Crystal & System & Functional & Transition-state Sc–N bond length for the bond being broken [Å] & Magnitude of the imaginary frequency at the transition state in the rigid-slab approximation [1/cm] & Transition-state net Bader charge of the adsorbate [e] & ZPE correction to the forward barrier [eV] \\
\hline
reaction Sc(Me-amd)3* → Sc(Me-amd)2* + Me-amd* on Al/Sc-terminated Al3Sc(111) & Me-amd: N,N'-dimethylacetamidinate & rev-vdW-DF2 & 2.79 & 21 & -0.59 & 0.00 \\